When Li2IrPdN (space group P4/mmm, no. 123) is calculated with r2SCAN, the colour CIELAB (L*) is 82, the colour CIELAB (a*) is -6, the colour CIELAB (b*) is 0.00 and the colour CIELAB (C*) is 6.